Computed values

Formula; System; Functional; Remark; Result
α-cristobalite SiO2(101) with 2.4 -OSi(CH3)3 nm⁻² and 2.4 OH nm⁻²; etch step (*O)Si(CH3)3 + HF(g) + H2O(g) → *OH + H2O(g) + SiF(CH3)3(g) (HF breaking the last Si-O back bond, with H2O as the proton's relay), 1.63 nm² surface cell; r²SCAN+rVV10; -; "Si-F distance at the transition state (a bond that the reaction forms) 1.84 Å; O-H distance at the transition state (a bond that the reaction forms, shorter of two) 1.07 Å; O-H distance at the transition state (a bond that the reaction forms, longer of two) 1.69 Å; F-H distance at the transition state (a bond that the reaction breaks) 1.33 Å; O-H distance at the transition state (a bond that the reaction breaks) 1.01 Å; Si-O distance at the transition state (a bond that the reaction breaks) 1.89 Å"
polar o-Hf0.5Zr0.5O2 with 6.25% of the cations replaced by Sn; zero stress, single Hf15Zr15Sn2O64 SQS, single domain, axis 1 ∥ long axis, axis 3 ∥ P (fluorite reference); DFT-HSE06; not checked against measurements; "piezoelectric constant e33 -1.83 C/m²; piezoelectric constant e31 -2.86 C/m²; piezoelectric constant e32 -1.90 C/m²; piezoelectric constant e15 -0.47 C/m²; piezoelectric constant e24 0.48 C/m²"